Simulation summary

a-SiO2 slab with 4.1 surface OH per nm², (cyclopentadienyl)tris(dimethylamido)hafnium adsorbed on a full inhibitor layer of (dimethylamino)trimethylsilane (bound by SiMe3(NMe2) + H* → SiC3H9* + C2H7N; 2.8 per nm²), less one molecule per cell,, 1.45 nm² cell
functional: optB88-vdW//r2SCAN+rVV10
remark: not checked against measurements; one patch of a glass that a learned potential made; the slab has a lower form
E_ads of the molecule (negative = bound): -1.03 eV